ThCr2Si2-type BaZn2As2, (1 0 1) surface plane, thickness t = 11.7 Å / PBEsol / E_vac − E_VBM: 4.45 eV
NiAl2 in Immm, (001) surface, 16.0 Å film / PBEsol / theoretical band gap: 0.00 eV